Crystal; Symmetry; System; Theory; Result
FrNiH; Cmcm, #63; -; DFT-HSE06; heat of formation 0.07 eV per atom
TaIrGe; F-43m, #216; (110)-plane biaxial strain: +1%; PET-MAD-S 1.6 (machine-learned potential); average volume per atom 18.2 Å³ per atom